Computed values

The recoil ejection of SiCl3 from the surface of Si(111), with one H on each top Si atom, then modified (added HCl: 2.6 per nm²) (kick along the outward normal to the group SiCl3 as a whole, which has 1 Si-Si bond to the surface and whose Si lies 0.82 Å below the highest atom, 1.15 nm² cell at 0 K) was studied in r2SCAN+rVV10 on r2SCAN geometries (remark: the same calculation in r2SCAN missed its lab check on differences between elements' cohesive energies), where its E_removal (neutral SiCl₃ to infinite separation, unrelaxed) equals 3.17 eV.